{"compound": "rock-salt LiCl", "space_group": "Fm-3m", "method": "r2SCAN's bands fitted to HSE06's (with spin-orbit coupling)", "electronic band gap used (HSE06 hybrid functional, spin-orbit effects included) [eV]": 7.74}
{"compound": "YScO3", "space_group": "Pnma", "method": "AMSET (on r2SCAN's bands)", "electron mobility (μ_e) in the PD [cm²/(V s)]": 4.6, "mobility μ_p of holes in the photodiode material [cm²/(V s)]": 13.1}
{"compound": "ThAgSn2", "space_group": "P4/mmm", "system": "(211) surface", "method": "r²SCAN", "work function [eV]": 3.63}
{"compound": "BaMg3SiN4", "space_group": "Cm", "method": "r2SCANh", "E_form [eV atom⁻¹]": -1.03}
{"compound": "SmLuO3", "space_group": "Pnma", "method": "HSE", "remark": "4f levels left out", "computed band gap [eV]": 6.17}
{"compound": "ordered Cd0.8Zn0.2S", "space_group": "Cmc2_1", "method": "r2SCAN, of the electrons alone, at long wavelengths", "double refraction": 0.014, "RI": 2.329}
{"compound": "Ca2W3O8", "space_group": "Cm", "method": "phonons at Γ and the response to a field (r2SCAN+U)", "static dielectric constant used in AMSET": 13.2, "effective POP energy [meV]": 65}
{"compound": "La2RhZn16", "space_group": "R3m", "method": "r²SCAN", "total magnetic moment per atom [Bohr magnetons per atom]": 0.00}
{"compound": "Zr2TaC2", "space_group": "P-3m1", "method": "r²SCAN", "crystal density [g/cm^3]": 8.82, "energy relative to the most stable decomposition products [meV/atom]": 106, "E_coh per atom [eV atom⁻¹]": 7.67, "total density of states (TDOS) at E_F [per eV per atom]": 0.51}
{"compound": "wurtzite-derived ZnSiN2(120)", "method": "r²SCAN", "surface energy per unit area [J m-2]": 2.22}
{"compound": "Cs2CdGeTe4", "space_group": "I-42m", "method": "r2SCAN+rVV10 with the gap of HSE06, with independent particles", "largest principal static electronic refractive index n(0)": 2.67, "oscillator energy in the single-oscillator model of refractive index dispersion [eV]": 4.4}
{"compound": "Cu2HgGeTe2Se2", "space_group": "C2", "method": "r²SCAN", "crystal density [g/cm^3]": 6.53, "energy relative to the most stable decomposition products [meV/atom]": 22, "E_coh per atom [eV atom⁻¹]": 2.93}
{"compound": "SmFeAl4", "space_group": "P2_1/m", "method": "r²SCAN", "crystal density [g/cm^3]": 4.88, "energy relative to the most stable decomposition products [meV/atom]": 93, "total density of states (TDOS) at E_F [per eV per atom]": 0.34}
{"compound": "Nb3Se2", "space_group": "I4/mmm", "method": "linear response in r2SCAN", "λ_ep": 0.40}
{"compound": "Sc4Zn3Al", "space_group": "R-3m", "method": "Meep, on r2SCAN", "wire-grid polarizer extinction ratio at 193 nm [dB]": 19.7, "WGP transmission T (λ = 193 nm) [%]": 37}
{"compound": "Zn2Sn3O8", "space_group": "C2/m", "system": "temperature: 300", "method": "Boltzmann equation in the hybrid HSE06", "mean phonon thermal conductivity at 300 K from Boltzmann transport with the HSE06 hybrid functional [W m-1 K-1]": 18.96, "smallest eigenvalue of κ_lat (HSE06, phonon BTE, T = 300 K) [W m-1 K-1]": 10.51, "max-to-min anisotropy ratio of the phonon thermal conductivity at 300 K from HSE06 BTE calculations": 2.32, "mean ratio of phonon linewidth to phonon frequency at 300 K from the Boltzmann equation with HSE06 force constants [%]": 1.28, "HSE06 BTE fraction of phonon thermal conductivity arising from intermode tunneling at 300 K [%]": 1.43}